| Crystal | Space group | Case | Theory | Remark | Result |
|---|---|---|---|---|---|
| the reaction RhO(MeCp)* → Rh(MeCp)* + O* on Rh(211) | - | - | harmonic transition-state theory on optB88-vdW//rev-vdW-DF2 | the same calculation in rev-vdW-DF2 missed its lab check on barriers | log10 of the forward rate coefficient in s⁻¹ at 200 °C 11.6; log10 of the forward rate coefficient in s⁻¹ at 300 °C 11.7; log10 of the forward rate coefficient in s⁻¹ at 400 °C 11.9; log10 of the reverse rate coefficient in s⁻¹ per surface site at 300 °C, for unit coverages of the reacting species 7.9 |
| gas-phase reaction MoOF4 + SiH(OSiH3)3 → MoO(Si(OSiH3)3)F3 + HF | - | second reactant: a molecular model of a hydride; surface modeled: silica | PBE0-D3(BJ)//ωB97X-D3(BJ) | not checked against measurements | enthalpy of reaction at 298 K 80.3 kJ/mol |
| electron-attachment-induced cleavage of vapor-phase WF5(NH2) into neutral WF4(NH2) and the atomic fluorine anion | - | - | PBE0-D3(BJ)//ωB97X-D3(BJ) | not checked against measurements | minimum energy thermochemically required for the reaction at 0 K 1.08 eV |
| the reaction HCOOH* → HCO* + OH* on Ru(0001) precovered with 1.3 PhEt per nm² | - | 1.59 nm² cell, PhEt: ethylbenzene | RPBE//rev-vdW-DF2 | not checked against measurements; an adsorbed state may be short-lived | reaction energy relative to isolated adsorbed species, without coadsorbate interactions -0.26 eV |
| Si(CH3)3(OC(CH3)(CHC(CH3)(O))) adsorbed on Co(0001) | - | - | detailed balance with unit sticking on rev-vdW-DF2 | this method missed its lab check on binding energies | log10 k_des(200 °C) in s⁻¹ 0.3; log10 k_des(300 °C) in s⁻¹ 3.9; log10 k_des(400 °C) in s⁻¹ 6.4 |
| β-Si3N4(0001) surface terminated with 6.0 OH nm⁻² and 6.0 NH nm⁻² | - | reaction O-H* + Ru(cymene)(chd) → O-Ru(cymene)(chd·H)* (Ru(cymene)(chd) = (1,3-cyclohexadiene)(p-cymene)ruthenium), in-plane cell area 1.50 nm² | r²SCAN+rVV10 | the slab has a lower form | H–C separation at the saddle point for the bond that forms 1.13 angstrom; Ru–O separation at the saddle point for the bond that forms 3.01 angstrom; dTS(O–H) of the bond cleaved in the reaction 1.86 angstrom; lower bound for the imaginary normal-mode frequency of the first-order saddle point 250 1/cm; zero-point energy correction to the transition-state energy relative to the separated reactants -0.01 eV |
| S on O's site near the interface of amorphous Al2O3 on monolayer MoS2 | - | 1.0 Å into the amorphous Al2O3 from interface 1, at a site bonded to 3 Al, Fermi level at the VBM of monolayer MoS2, against orthorhombic S8 and O2 molecules | HISS | one site in one model; not checked against measurements | defect formation energy E_f for q = 0 3.14 eV |
| Ge substituting for N in free-standing single-layer h-BN | - | - | r²SCAN+rVV10 | such values missed their lab check | ε(0/+1) − Ev 0.22 eV; Fermi-level position of the +1/0 charge-state transition, with the vacuum level as zero -5.82 eV; ε(−1/0) − Ev 2.73 eV; Fermi-level position of the 0/-1 charge-state transition, with the vacuum level as zero -3.31 eV |
| gaseous TiF4(py) | - | name: tetrafluoro(pyridine)titanium | B2GP-PLYP-D3(BJ)//ωB97X-D3(BJ) | not checked against measurements | vertical ionisation energy (VIE) 10.58 eV; adiabatic IP (cation fragments into a weakly bound complex) 9.83 eV; vertical electron affinity EA_v 0.18 eV; adiabatic electron affinity for forming the anion as weakly bound fragments 1.14 eV; vertical detachment energy of the anion (weakly bound fragments) 2.99 eV |
| tetragonal tantalum metal (Ta) | P42/mnm | Co hopping between interstitial positions | DFT-r2SCAN | this method missed its lab check | highest saddle-point energy relative to the substitutional solute 2.68 eV |
| reaction Al(Me-amd)(CH3)* → Al(Me-amd)* + CH3* on Ni(111) | - | Me-amd: N,N'-dimethylacetamidinate | r²SCAN+rVV10//rev-vdW-DF2 | this method puts whole depositions too far uphill | reaction energy relative to isolated adsorbed species, without coadsorbate interactions 0.05 eV |
| polar o-phase (Pca21) HfO2 (001) film with 8 layers of metal ions and vacuum on both sides | - | 26 Å² surface cell, each face with 2 O replaced at 2 F per O, polar along [001], faces identified by polarization as cut | r²SCAN on r²SCAN+rVV10 geometries | not checked against measurements; the film left that phase as it relaxed, and what it became depends on the search | excess energy normalised to surface area, averaged over both sides, taking the crystal and free HF and H2O at 0 K as zero -1.635 J/m^2; energy above the monoclinic bulk (space group P21/c), with HF and H2O referenced to the free molecules at 0 K -272.4 meV per cation; vacuum level step across the film (positive-polarization side minus negative-polarization side) 0.00 eV |